| compound | space group | method | bulk modulus B [GPa] |
|---|---|---|---|
| Mg4PdTl | I422 | PBEsol | 56 |